{"formula": "Cu_Ru substitutional defect in amorphous Ru37Ta37N26", "case": "mean value over the sites sampled", "xc": "RPBE on r2SCAN geometries", "remark": "not checked against measurements; a learned potential made the glass; only 2 sites gave a value; sites were chosen for an easy hop of the host's atom", "barrier to hop into a neighbouring Ru vacancy [eV]": 0.72}
{"formula": "amorphous SiO2 surface bearing 4.1 OH groups per nm²", "case": "reaction O-[C8H11O2Si]* + HfCl4 → O-HfCl3* + [C8H11O2Si]Cl at a full inhibitor layer of trimethoxy(phenyl)silane (bound by SiPh(OMe)3 + H* → SiC8H11O2* + CH4O; 2.1 per nm²), less one molecule per cell,, lateral cell area 1.45 nm², under 10 Pa of gas", "xc": "transition-state theory on r2SCAN+rVV10", "remark": "not checked against measurements; one patch of a glass that a learned potential made; the reference layer relaxed to a lower form; the slab has a lower form; with estimated vibrations", "log10 of the net rate per site in s⁻¹, ignoring competing reactions (150 °C)": -15.2, "log10 of the net rate per site in s⁻¹, ignoring competing reactions (250 °C)": -10.5, "log10 of the net rate per site in s⁻¹, ignoring competing reactions (350 °C)": -8.8}
{"formula": "zinc-blende SiGe", "sg": "F-43m", "case": "N on Si's site, an ordered alloy, charge 0, spin 1/2, about Td symmetry, nucleus: Ge with 4 Si at 2.40 to 2.41 Å, 8.05 Å from the atom with the most spin, mean of 12 alike", "xc": "HSE06", "remark": "rough, as it's sensitive to the k-mesh; the isotropic part lacks core polarization", "isotropic ⁷³Ge hyperfine coupling a [MHz]": -4.28, "axial ⁷³Ge hyperfine coupling b (A∥ = a + 2b) [MHz]": -0.10}
{"formula": "intermediate of the gas-phase oxidative addition CoCp(CO) + Si2H6 → Co(SiH3)2Cp(CO)", "case": "triplet, both the breaking and the forming bonds present", "xc": "ωB97X-D3(BJ)", "Si-Si distance (bond that the reaction breaks) [Å]": 2.31, "Si-Si Mayer bond order (bond that the reaction breaks)": 0.91, "Co-Si distance (bond that the reaction forms) [Å]": 2.63, "Co-Si Mayer bond order (bond that the reaction forms)": 0.26}
{"formula": "H_i defect in amorphous In-Ga-Zn oxide, cation ratio In:Ga:Zn = 2:2:1", "case": "averaged over O sites coordinated by 1 In, 2 Ga and 1 Zn", "xc": "r²SCAN", "remark": "a learned potential made the glass; not checked against measurements", "energy relative to the average O site (charge +1) [eV]": 0.22}
{"formula": "monoclinic hafnia", "case": "vacancy–niobium complex (VO–NbHf), O site surrounded by 4 Hf atoms averaging 2.20 Å away, m_tot(q = 0) = 1 μB, m_tot(q = -1) = 2 μB", "xc": "r²SCAN", "mass-weighted displacement ΔQ between the charge states (0/-1) [amu^½ Å]": 1.57, "largest displacement of an atom between the charge states (0/-1) [Å]": 0.11}
{"formula": "graphite (0001)", "case": "one impact of a neutral 56 eV Ar atom, incident along the normal, aimed at a point 0.1 Å from the middle of the widest gap between the top atoms, on a line that passes 1.32 Å from C at the top and 1.36 Å from C at the top, slab at 0 K, at the moment of the greatest force on the projectile", "xc": "PBEsol on r2SCAN geometries", "remark": "not checked against measurements; one trajectory, not a mean", "potential energy (relative to the slab at rest and the projectile far away) [eV]": 21.45}
{"formula": "Ge–O bond scission by HCl in water for Ge(GeH3)3–OH (a cluster model of Ge)", "case": "extra explicit H2O: 3, etchant: 1 mol/L, preassociated, pathway: direct, no adduct", "xc": "ωB97M-V/SMD//B3LYP-D4", "remark": "this method missed its lab check", "gas-phase electronic part of the Gibbs energy barrier at 25 °C [kJ/mol]": 62.8, "continuum solvation part of the Gibbs energy barrier at 25 °C [kJ/mol]": -28.2, "zero-point part of the Gibbs energy barrier at 25 °C [kJ/mol]": -7.3, "thermal enthalpy part of the Gibbs energy barrier at 25 °C [kJ/mol]": -7.6, "entropic (-TΔS) part of the Gibbs energy barrier at 25 °C [kJ/mol]": 16.6}
{"formula": "hydroxylated monoclinic ZrO2(-111), with 4.5 bridging OH per nm²", "case": "reaction O-H* + MoOF4 → O-MoOF3* + HF, 1.33 nm² cell, gas at 10 Pa", "xc": "transition-state theory on ωB97M-V//r2SCAN+rVV10", "remark": "r2SCAN+rVV10 missed its lab check on sticking probabilities; a lower path may exist; includes a rearrangement of the surface", "Arrhenius activation energy of the reaction from the adsorbed state (250 °C) [eV]": 0.85, "log10 of the rate constant of the reaction from the adsorbed state in s⁻¹ (250 °C)": 4.7}
{"formula": "MoOCl4* → MoCl4* + O* on Mo(110)", "xc": "harmonic transition-state theory on rev-vdW-DF2", "remark": "this method missed its lab check on barriers; the saddle has no imaginary mode on a rigid slab; it probably has a faster way to split; further bonds break past the saddle", "log10 of the forward rate constant in s⁻¹ (200 °C)": 10.7, "log10 of the forward rate constant in s⁻¹ (300 °C)": 11.0, "log10 of the forward rate constant in s⁻¹ (400 °C)": 11.2, "log10 of the backward rate constant in s⁻¹ (300 °C, per site at unit coverages)": 1.0, "log10 of the reaction probability per collision from the gas (300 °C)": 0.0}
{"formula": "Ca-doped polar orthorhombic ZrO2 (Pca2₁) with Ca on 3.12% of cation sites and charge-compensating vacancies on 1.56% of O sites", "case": "(111) film, -2% biaxial strain, Zr31CaO63 SQS cell, single domain, axis 1 = long axis, axis 3 ∥ P (fluorite reference)", "xc": "LDA", "remark": "not checked against measurements", "elastic constant C11 [GPa]": 418, "elastic constant C22 [GPa]": 389, "elastic constant C33 [GPa]": 363, "elastic constant C23 [GPa]": 134, "elastic constant C13 [GPa]": 150, "elastic constant C12 [GPa]": 187}
{"formula": "otherwise clean Si(001)-2×1", "case": "reaction H* + H* → H2(g) (recombinative desorption) at facing atoms of two dimer rows (Si-H and Si-H), 2.36 nm² cell", "xc": "transition-state theory on HSE06-D3(BJ)//r2SCAN+rVV10", "remark": "r2SCAN+rVV10 missed its lab check on barriers; a bare dimer is flat rather than buckled in some state; a spin crossing wasn't calculated; a state with two lone dangling bonds may have a lower, spin-polarized form; its electronic state is in doubt", "log10 of the rate constant of crossing the barrier in s⁻¹ (400 °C)": -4.8, "log10 of the rate constant of crossing the barrier in s⁻¹ (600 °C)": -0.6, "log10 of the rate constant of crossing the barrier in s⁻¹ (800 °C)": 2.1, "log10 of the rate constant of crossing the barrier in s⁻¹ (1000 °C)": 3.9}
{"formula": "gaseous 1,3-diisopropyltriazene (Htriaz)", "case": "N atom (bonded to 2 N), isolated molecule", "xc": "r2SCAN on r2SCAN+rVV10 geometries", "Bader charge of N (ground state) [e]": -0.13, "Bader charge of N (with the core hole, counting its charge) [e]": -0.43}
{"formula": "gas-phase reaction PhMe → cyclo[CCHCHCHCHCH] + CH3", "xc": "a collision-limit estimate on PBE0-D3(BJ) with Lindemann falloff", "remark": "not checked against measurements", "log10 of an upper bound on the rate constant in s⁻¹ (300 °C, in 100 Pa of N2)": -20.4}
{"formula": "wurtzite indium nitride", "case": "oxygen dopant on a nitrogen site (ON), charge state +1, free-carrier scattering neglected, defect concentration 1 × 10²⁰ cm⁻³", "xc": "PBEsol (partly with r2SCAN force constants) + T-matrix and Boltzmann transport", "remark": "the same calculation in r2SCAN missed its lab check on dopants that give free carriers; the host's gap nearly or wholly closes in this functional", "mean phonon-defect scattering rate from the mass change alone (0.5 THz) [ns⁻¹]": 6.4e-06, "mean phonon-defect scattering rate from the mass change alone (1 THz) [ns⁻¹]": 9.9e-05, "mean phonon-defect scattering rate from the mass change alone (1.5 THz) [ns⁻¹]": 0.00050, "mean phonon-defect scattering rate from the mass change alone (2 THz) [ns⁻¹]": 0.0017, "mean phonon-defect scattering rate from the mass change alone (3 THz) [ns⁻¹]": 0.0093, "mean phonon-defect scattering rate from the mass change alone (4 THz) [ns⁻¹]": 0.0063}
{"formula": "gas-phase dissociative electron attachment e⁻ + Mo(cod)(CO)4 → Mo(cod)(CO)3⁻ + CO", "case": "cod: 1,5-cyclooctadiene", "xc": "r2SCAN-D4//ωB97X-D3(BJ)", "remark": "not checked against measurements", "thermochemical threshold energy at 0 K [eV]": 0.10}
{"formula": "interstitial O at the coincidence interface of B20 CoSi(001) with Ru(0001)", "case": "one solute atom per 0.96 nm², matched at 5:15 surface cells, rotated by 11.6°, Ru strained by 2.5% and -1.4%", "xc": "r²SCAN", "remark": "not checked against measurements; an idealized interface, with no sites tried inside the Ru; may not be fully relaxed; the host has moments that may be an artifact; the interface was relaxed in a higher electronic state; the conductor would break within itself first", "free-surface segregation energy from an interstitial site in bulk CoSi (negative if bound) (solute on the Ru fracture surface) [eV]": -4.20}
{"formula": "rhodium metal", "sg": "Fm-3m, No. 225", "case": "carbon diffusing interstitially", "xc": "RPBE on rescaled r2SCAN geometries", "remark": "the same calculation in r2SCAN missed its lab check on diffusivities", "migration barrier for diffusion in three dimensions (without zero-point energy) [eV]": 1.58, "migration barrier for diffusion in three dimensions (with zero-point energy from r2SCAN) [eV]": 1.57}
{"formula": "transfer of one H atom from adsorbed cyclo[CCHCHCHCH] to the surface, giving cyclo[CCCHCHCH]*, on the aluminum-terminated (110) facet of Al3Ti", "xc": "optB88-vdW//rev-vdW-DF2", "remark": "the same calculation in rev-vdW-DF2 missed its lab check", "activation barrier from the adsorbed reactant [eV]": 0.99}
{"formula": "HfO2 in the polar orthorhombic Pca2_1 structure with Zr replacing 75% of the cations, the dopants filling adjacent (001) cation planes of the polar phase in turn", "case": "Zr24Hf8O64 cell at zero stress, coherent polarization reversal in which polar layers become spacers and vice versa", "xc": "r²SCAN", "remark": "not checked against measurements", "energy of the reversed state relative to the start, with the dopants left in place [meV per formula unit]": 0.0, "spontaneous polarization (half the charge switched along c) [μC/cm²]": 51.8}
{"formula": "reaction HMe-amd* → Me-amd* + H* on Co/Si-terminated CoSi(100)", "case": "HMe-amd: N,N'-dimethylacetamidine, Me-amd: N,N'-dimethylacetamidinate", "xc": "rev-vdW-DF2", "remark": "this method missed its lab check", "activation barrier from the adsorbed reactant [eV]": 0.63, "energy of the transition state relative to the gas-phase reactant [eV]": -1.28}
{"formula": "diamond-cubic Ge", "sg": "Fd-3m", "case": "N on Ge's site", "xc": "HSE06", "remark": "an unsure finite-size correction; spin-orbit coupling matters here, and is left out; may be too deep; a less sure level; this method missed its lab check", "transition level above valence band (0/-1) [eV]": 0.27, "transition level below conduction band (0/-1) [eV]": 0.49}
{"formula": "bare Cu(111) slab", "case": "Si atom (bonded to 3 H and C, and to 2 Cu of the surface) of intact adsorbed SiH3Me, θ = 1.14 nm⁻²", "xc": "r2SCAN on r2SCAN+rVV10 geometries", "Bader charge of Si (ground state) [e]": 2.21, "Bader charge of Si (with the core hole, counting its charge) [e]": 1.04, "adsorbate's gain of Bader electrons with the core hole (which overstates the charge transfer)": 0.97}
{"formula": "[Cu(H2O)6]^2+ + C2H6O2 <=> [Cu(C2H6O2)(H2O)5]^2+ + H2O (aqueous)", "case": "ligand, in any protonation state: ethylene glycol", "xc": "PBE0-D3(BJ)/SMD//B3LYP-D4 with 12 explicit outer waters", "remark": "the same calculation in ωB97M-V/SMD missed its lab check; the method's mean absolute error on like measurements is 2.2 log units; a species often fell apart among outer waters", "log10 of the binding constant at 25 °C": 0.0}
{"formula": "native copper oxide, modeled as Cu2O(100) with 5.6 bridging OH groups per nm², versus SiOCH, modeled as methylated amorphous SiO2 with 2.8 Si-CH3 and 1.4 OH groups per nm²", "case": "initial uptake of bis(ethylcyclopentadienyl)ruthenium after the inhibitor acetic acid (100 Pa; a full layer wherever it stays), precursor partial pressure 10 Pa", "xc": "transition-state theory on rev-vdW-DF2//r2SCAN+rVV10 (no better than guessing on published processes)", "remark": "this method missed its lab check on sticking probabilities; first steps on ideal surfaces, not a film's selectivity; one patch of a glass that a learned potential made; the limits are for a further step that takes 1 s or no time; the slab may have a lower form; this approach missed its lab check on selectivity; uptake on oxidised Cu is rough", "lower limit of log10 of the uptake rate on oxidised Cu over that on SiOCH (150 °C)": -10.8, "lower limit of log10 of the uptake rate on oxidised Cu over that on SiOCH (250 °C)": -12.2, "lower limit of log10 of the uptake rate on oxidised Cu over that on SiOCH (350 °C)": -13.1, "upper limit of log10 of the uptake rate on oxidised Cu over that on SiOCH (150 °C)": -5.2, "upper limit of log10 of the uptake rate on oxidised Cu over that on SiOCH (250 °C)": -5.1, "upper limit of log10 of the uptake rate on oxidised Cu over that on SiOCH (350 °C)": -4.9}
{"formula": "self-trapped holes (a peroxide at charge +2) in amorphous In-Ga-Zn oxide (In:Ga:Zn = 1:1:2)", "case": "on atoms within a few Å of an O site at the top of the valence band, originally bonded to Zn at 1.82 Å, Zn at 1.91 Å, In at 2.14 Å", "xc": "HSE06 (relaxed in HSE06)", "remark": "a learned potential made the glass; not checked against measurements, and a related check on crystals missed; one site in one model; its electronic state is unsure", "transition level below conduction band (+2/+1) [eV]": 1.66, "transition level below conduction band (+1/0) [eV]": 1.98, "transition level above valence band (+2/+1) [eV]": 0.80, "transition level above valence band (+1/0) [eV]": 0.48}
{"formula": "the gas-phase dissociative ionization e⁻ + RuH(PF3) → RuH + PF3⁺ + 2 e⁻", "xc": "CCSD(T)//ωB97X-D3(BJ)", "remark": "not checked against measurements", "thermochemical threshold energy at 0 K [eV]": 13.46}
{"formula": "Pt_Ti substitutional defect in amorphous TiN", "case": "mean value over the sites sampled", "xc": "RPBE on r2SCAN geometries", "remark": "not checked against measurements; a learned potential made the glass", "substitution energy (against bulk Pt and bulk Ti) [eV]": 2.98}
{"formula": "AlCl3 adsorbed on bare NiO(100)", "case": "coverage 0.73 per nm², intact", "xc": "r2SCAN+rVV10", "remark": "not checked against measurements; no Hubbard U; counts from the monomer, though the vapour can be largely dimers", "adsorption energy (negative if bound) [eV]": -3.09}
{"formula": "first transition state in the aqueous cleavage of the Si-Ge bond of Si(GeH3)(OH)2-GeH3 (a cluster model of SiGe) by HO2⁻ (keeping its O-O bond)", "case": "3 further explicit waters, etchant at 1 mol/L, associative path; at this point: Si-O forms", "xc": "B3LYP-D4/C-PCM", "Si-Ge distance (bond to the leaving group) [Å]": 2.421, "magnitude of the imaginary frequency [cm-1]": 110, "Si-O distance (forming bond) [Å]": 2.378, "angle between the forming bond and the bond to the leaving group [degrees]": 177}
{"formula": "amorphous 3:2:1 indium-gallium-zinc oxide", "case": "Ga atom (bonded to 5 O; 3.46 Å from the defect) at an O vacancy holding one H (charge -1; as H on metal; the missing O was bonded to 2 In and 2 Ga; nearest metals In at 2.0 Å, In at 2.3 Å, Ga at 2.3 Å, Ga at 2.3 Å and In at 2.9 Å)", "xc": "HSE06 on r2SCAN geometries", "remark": "such values missed their lab check; a learned potential made the glass; it may ionize in a larger cell; metals trap two of the electrons, and in HSE06 such forms are almost never as stable as charge +1; the sign means little, as η is near 1", "quadrupole coupling C_Q of ⁷¹Ga [MHz]": 16.9}
{"formula": "clean Cu(111) surface versus an a-SiO2 surface with 4.1 OH groups per nm²", "case": "initial uptake of methoxo(methyl)bis(methylcyclopentadienyl)hafnium after the inhibitor (dimethylamino)trimethylsilane (100 Pa; a full layer wherever it stays), precursor partial pressure 10 Pa", "xc": "transition-state theory on optB88-vdW//r2SCAN+rVV10 (no better than guessing on published processes)", "remark": "r2SCAN+rVV10 missed its lab check on sticking probabilities; first steps on ideal surfaces, not a film's selectivity; one patch of a glass that a learned potential made; the limits are for a further step that takes 1 s or no time; the reference surface relaxed to a lower form; the slab has a lower form; this approach missed its lab check on selectivity; uptake on Cu(111) may be too high; uptake on SiO2 is rough", "lower limit of log10 of the uptake rate on Cu(111) over that on SiO2 (150 °C)": 25.7, "lower limit of log10 of the uptake rate on Cu(111) over that on SiO2 (250 °C)": 21.0, "upper limit of log10 of the uptake rate on Cu(111) over that on SiO2 (150 °C)": 33.8, "upper limit of log10 of the uptake rate on Cu(111) over that on SiO2 (250 °C)": 27.6}